{"compound": "reaction Ru(CH2CHCHCH2)(PhEt)* + O* → Ru(CH2CHCHCH)(PhEt)* + OH* on Ru(0001) precovered with 5.0 O per nm²", "system": "1.59 nm² cell, PhEt: ethylbenzene", "method": "rev-vdW-DF2", "remark": "this method missed its lab check on clean surfaces' barriers; a pose with a barely broken bond is lower; an adsorbed state may be short-lived", "activation barrier from the separately adsorbed reactants [eV]": 1.47}
{"compound": "the reaction Rh(C2H4)2(Cp)* + O* → Rh(C2H4)2* + cyclo[CH(O)CHCHCHCH]* on Rh(100)", "method": "optB88-vdW//rev-vdW-DF2", "remark": "the same calculation in rev-vdW-DF2 missed its lab check; an adsorbate's ring lies on the surface, and has nearly left its metal; the saddle is only one stage's, and another may be higher; DFT didn't follow the whole path", "activation barrier from the separately adsorbed reactants [eV]": 1.26}
{"compound": "reaction Ir(EtCp)(cod)* + O* → Ir(cod)* + cyclo[C(CH2CH3)(O)CHCHCHCH]* on Ir(100)", "system": "cod: 1,5-cyclooctadiene", "method": "optB88-vdW//rev-vdW-DF2", "remark": "the same calculation in rev-vdW-DF2 missed its lab check; the path may rise further; only an estimate, as no saddle converged", "activation barrier from the separately adsorbed reactants [eV]": 0.46}